## LuSi contact on Si (100), with segregated As
r²SCAN with HSE06 band edges results
remark: this method failed its lab check
Schottky barrier to the conduction band: 0.23 eV
Schottky barrier to the valence band: 0.89 eV